Simulation summary

YSc3Al3N7 [Cm]
functional: HSE06 hybrid DFT
calculated largest energy gap near the Fermi level: 1.657 eV
calculated HOMO-LUMO gap: 1.657 eV

In4Al3PAs6 [R3m]
functional: HSE06 hybrid DFT
calculated largest energy gap near the Fermi level: 1.201 eV
calculated HOMO-LUMO gap: 1.201 eV